DFT results

| Formula | Symmetry | Theory | Result |
|---|---|---|---|
| monoclinic La3Mg7Al4 | C2/m | r²SCAN | C44 49.0 GPa; C55 19.4 GPa; C66 41.9 GPa; C15 -3.4 GPa; C25 -6.3 GPa; C35 15.2 GPa |
| KGeICl2 | P21/m | r2SCAN+rVV10 | ΔHf -1.3 eV/atom |
| orthorhombic ScTaCo2Sb2 | Pmn21 | r²SCAN | energy above hull (E_hull) 10 meV per atom; cohesive energy 5.01 eV/atom; density ρ 9.15 g/cm^3; SOC-corrected formation energy -0.581 eV/atom |
| cubic RhPdSi | F-43m | r²SCAN | interband contribution to ε2 at 3 eV 9.8; interband contribution to ε2 at 5 eV 7.3 |
| monoclinic BaCaGaGeN | P21/m | r²SCAN | barium 5d density of states at the Fermi energy per eV per barium atom 0.029; calcium 3d density of states at the Fermi energy per eV per calcium atom 0.008; gallium 4s density of states at the Fermi energy per eV per gallium atom 0.00; gallium 4p density of states at the Fermi energy per eV per gallium atom 0.021; germanium 4s density of states at the Fermi energy per eV per germanium atom 0.00; germanium 4p density of states at the Fermi energy per eV per germanium atom 0.014 |
| rhombohedral Ca3Au2Al7 | R-3m | r²SCAN | average Bader volume of Ca 14.4 Å3; average Bader volume of Au 30.5 Å3; average Bader volume of Al 19.5 Å3 |
| rhombohedral Ta2CSe2 | R-3m | r2SCAN+rVV10 | average Bader volume of Ta 11.9 Å3; average Bader volume of C 12.0 Å3; average Bader volume of Se 25.6 Å3 |
| rhombohedral Cs3Y3ZrSe8 | R-3m | r2SCAN+rVV10 | energy above hull (E_hull) 5 meV per atom; cohesive energy 4.82 eV/atom; density ρ 4.67 g/cm^3 |
| orthorhombic Cu4Zn3 | Immm | r²SCAN | G 40.4 GPa; elastic modulus 110 GPa; transverse contraction ratio 0.37; density ρ 8.69 g/cm^3; incompressibility K 138 GPa; AU 7.2 |
| orthorhombic Ca8Mg2Al | Imm2 | r²SCAN | density ρ 1.68 g/cm^3 |
| orthorhombic Ca3Ti2O7 | Imm2 | r²SCAN | C11 300 GPa; C12 103 GPa; C13 67.3 GPa; C22 277 GPa; C23 94.4 GPa; C33 161 GPa |
| Hf9W4Ni | P63/mmc | r²SCAN | ΔHf -0.1 eV/atom |
| hexagonal Ca3AuGa3Ge2 | P-62m | r²SCAN | electronic density of states at the Fermi level N(EF) 0.17 per eV per atom |
| C2PCl9 | R-3m | r2SCAN+rVV10 | mh (∥ ab) 6.7 m_e; c-axis hole effective mass 3.5 m_e |
| triclinic C4H6AuClN2 | P-1 | r2SCAN+rVV10 shifted to the HSE06 gap | refractive index at 589 nm at 55° to the c axis 1.79; 589 nm refractive index along an indicatrix axis inclined at 32° to b 1.91; principal refractive index at 589 nm (18° from a) 1.92 |
| tetragonal Fr5AuPoO2 | P4/mmm | r2SCAN+rVV10 | mean atoms-in-molecules (AIM) charge on Fr 0.76 e; mean atoms-in-molecules (AIM) charge on Au 0.05 e; mean atoms-in-molecules (AIM) charge on Po -1.37 e; mean atoms-in-molecules (AIM) charge on O -1.24 e |